Computed values

RPBE on r2SCAN geometries predicts that Ca in solid solution in TaSi2 (tantalum silicide) [No. 180] (rich limits set by the pure elements or spontaneous vacancies, ignoring other compounds) (remark: the same calculation in r2SCAN missed its lab check) has an equilibrium Ea for Si-vacancy-assisted diffusion from the ground-state site, Ta-rich of 1.80 eV and an equilibrium activation energy for diffusion by the Si vacancy mechanism, relative to its most stable site (Si-rich limit) of 4.47 eV.

B3LYP-D4/C-PCM with no outer waters gives the Hf(C2H5O2)(OH)5²⁻ ion in water solution (octahedral, singlet, ligand bound by 1 alcohol O, protonated at alcohol O; ligand, in any protonation state: ethylene glycol) a length of the Hf–O bond to the ligand's alcohol group of 2.048 Å, a shortest Hf–OH bond length of 2.111 Å and a largest Hf–O(hydroxido) bond distance of 2.149 Å.

transition-state theory on HSE06-D3(BJ)//r2SCAN+rVV10 with a ωB97M-V cluster correction gives the reaction Si-H* + SiH3Me → Si-SiH2Me* + H2 (ligand exchange on a hydrogen-ended surface) on Si(100)-(2×1), with one H on each dimer atom (1.18 nm² cell) (remark: not checked against measurements; a lower path may exist) a log10(r/s⁻¹) per free site from the gas at 1 Torr and 100 °C of -30.5, a log10(r/s⁻¹) per free site from the gas at 1 Torr and 200 °C of -23.5, a log10(r/s⁻¹) per free site from the gas at 1 Torr and 300 °C of -19.0, a log10(r/s⁻¹) per free site from the gas at 1 Torr and 400 °C of -15.8, a log10(k/s⁻¹) from the adsorbed state at 100 °C of -24.5 and a log10(k/s⁻¹) from the adsorbed state at 200 °C of -16.9.

PBEsol ΔSCF on r2SCAN+rVV10 geometries gives a C atom (bonded to H, 2 C and Ru; C-C 1.49 to 1.50 Å, C-Ru 2.16 Å) of intact adsorbed RuCp2 on Rh(111) (clean surface) (coverage 1.01 per nm²) (remark: its lab check passed, but had no case like this; partly dissociated, with a bond stretched by over 18%; at best metastable, as a reacted form is lower) a C 1s BE (vs. EF, one-point calibration to experiment) of 283.83 eV.

ωB97X-D3(BJ) gives the precursor complex in the gas-phase ligand metathesis of Hf(CH3)2I2 with Al(CH3)3 giving Hf(CH3)3I and Al(CH3)2I (singlet) a Mayer bond order of the additional C–Al bond between the two reactants of 0.73 and a Hirshfeld fragment charge (first reactant) of -0.10 e.

r2SCAN predicts that a Ga atom (with a share of the trapped electrons; neighbours O at 1.84, 1.90 and 1.91 Å; nearest metal Ga at 2.44 Å; 4.29 Å from the defect) at interstitial H (charge -1; as a hydroxyl; nearest metals Ga at 2.2 Å, Zn at 2.5 Å, Ga at 2.5 Å, Ga at 2.7 Å and Ga at 3.1 Å) in amorphous GaZnO_x (Ga/Zn = 5/1) (remark: not checked against measurements; a learned potential made the glass; metals trap two of the electrons; includes a lasting rearrangement of the glass; without the cell's charged background, about 0.2 eV higher per unit of positive charge; with the core hole its sign may differ) has an initial-state chemical shift of the Ga 1s binding energy from its mean in the defect-free film of -0.82 eV and an initial-state contribution to the Ga 1s binding energy shift, referenced to the same atom with no defect present of -0.55 eV.

DD-PBE0 on HSE06 geometries gives Co on the Mg site (Co_Mg) in MgO (magnesium oxide) (charge +2, spin 1/2, about D3d symmetry, nucleus: O with 1 Co at 1.92 Å and 5 Mg at 2.13 to 2.36 Å, 1.92 Å from the atom with the most spin, mean of 6 alike) an isotropic hyperfine parameter a for ¹⁷O of -1.90 MHz, a ¹⁷O dipolar hyperfine coupling T (A∥ = a_iso + 2T) of 11.6 MHz, a ¹⁷O NQCC of -6.65 MHz and a spin density integrated over the atom's Voronoi cell of -0.051 electrons.

r2SCAN predicts that an In atom (bonded to 6 O; 3.37 Å from the defect) at an O vacancy (charge +2; the missing O was bonded to 3 In and 1 Zn; nearest metals In at 2.0 Å, Zn at 2.4 Å, In at 2.5 Å, In at 2.6 Å and Zn at 3.2 Å) in amorphous InZnO_x (In/Zn = 2/1) (remark: not checked against measurements; a learned potential made the glass; without the cell's charged background, about 0.2 eV higher per unit of positive charge; with the core hole its sign may differ) has an initial-state chemical shift of the In 1s binding energy from its mean in the defect-free film of 0.05 eV and an initial-state contribution to the In 1s binding energy shift, referenced to the same atom with no defect present of 0.18 eV.

r2SCAN+rVV10 predicts that P42/nmc Hf0.5Zr0.5O2 with 3.12% of the anion sites occupied by N and 3.12% by F (stress-free, one quasi-random Hf16Zr16O60N2F2 cell) (remark: the tetragonal cell is distorted, and is tetragonal only on average) has a Q_Bader(Hf), mean of 2.72 e, a Q_Bader(Zr), mean of 2.69 e, a Q_Bader(O), mean of -1.36 e, a Q_Bader(F), mean of -0.82 e and a Q_Bader(N), mean of -1.72 e.

r2SCAN gives WC (tungsten carbide) [No. 187] (WC-type structure, in biaxial tension in (11-20), equal strains in the plane, free along its normal) an E_strain at 0.8% biaxial strain of 3.8 meV per atom, an E_strain at 2% biaxial strain of 23.4 meV per atom, an E_strain at 4% biaxial strain of 90.3 meV per atom, an E_strain at 6% biaxial strain of 194.6 meV per atom, an E_strain at 8% biaxial strain of 330.5 meV per atom and an E_strain at 10% biaxial strain of 491.5 meV per atom.

HSE06 predicts that Ti substituting for Hf in a stack of a-HfO2 and a-SiO2 between TiN(001) electrodes, with 1.7 extra O per nm² (11.4 Å from the electrode's outer plane at interface 1 (with the amorphous HfO2) and 0.8 Å from the boundary between the oxides, in the amorphous HfO2, at a site bonded to 6 O, 8.6×10¹³ per cm²) (remark: one site in one model) has a defect-to-electrode electron transfer (Bader charge analysis) of -0.53, a shortest bond length of the Ti atom, to O of 1.840 Å and a Q_Bader(Ti) of 2.08 e.

r2SCAN gives aluminum- and phosphorus-codoped HfO2, space group Pbcn (No. 60), cation-site fractions 3.12% Al and 3.12% P (stress-free, one quasi-random Hf30AlPO64 cell) (remark: not checked against measurements; a more distorted form of the stress-free polar phase is lower) an energy relative to the polar o-phase (Pca2_1) of 7.4 meV per formula unit.